MgZn2Be3S6 (space group Pna21) was studied in hybrid DFT (HSE06), where its calculated band gap equals 4.8 eV. Within hybrid DFT (HSE06), Li$_2$SrBi$_3$TcO$_{13}$ (space group P$\bar{3}$) is found to have a calculated band gap of 2.9 eV. Within DFT (r2SCAN), NaSb$_3$O$_8$(111) surface (space group P2$_1$/c) is found to have an ionization potential of 6.7 eV. KY$_2$AsTe$_2$ (space group P$\bar{3}$m1) was studied in r2SCAN+rVV10, where its net moment equals 0.0 μB per atom. MgCdSb$_4$SiBr$_8$(010) surface (space group Cm) was studied in r2SCAN+rVV10, where its surface energy equals 0.4 J/m². CuAlSi$_2$N$_4$ (space group I$\bar{4}$) was studied in DFT (r2SCAN), where its volume equals 10 Å³ per atom. Ca$_2$V$_3$O$_8$ (space group C2/m) was studied in hybrid DFT (HSE06), where its calculated band gap equals 2.5 eV. Within DFT (r2SCAN), Pt$_2$AgAu$_3$ (space group Amm2) is found to have a shear modulus of 41 GPa and a Young's modulus of 114 GPa. Within DFT (r2SCAN), K2Dy4Cu4S9 (space group C2/m) is found to have an electronic permittivity by r2SCAN of 6.50. ordered Ga$_{0.5}$Al$_{1.5}$O$_3$ (space group R3) was studied in r2SCAN+rVV10, where its net moment equals 0.0 μB per atom. ordered In$_{0.5}$Al$_{0.5}$Te (space group I4/mcm) was studied in hybrid DFT (HSE06), where its calculated band gap equals 0.2 eV. BaIrGe3 (space group P4/nmm) was studied in DFT (r2SCAN), where its volume equals 22 Å³ per atom. Within HSEsol, K$_8$Ba$_7$SnNb$_8$S$_{32}$ (space group Pm) is found to have a volume of 28 Å³ per atom. RbBe2ScAl6V2O18 (space group R-3m) was studied in DFT (r2SCAN), where its density equals 3.50 g/cm³, its energy above competing phases equals 47 meV/atom and its cohesive energy equals 6.22 eV/atom. ThCo$_2$Be$_3$Al$_6$(10$\bar{1}$0) surface (space group P6/mmm) (spin-restricted) was studied in DFT (r2SCAN), where its work function equals 3.5 eV. The (100) surface of Ac2MgTiS6 (space group P21/c) was studied in r2SCAN+rVV10, where its surface energy equals 0.8 J/m².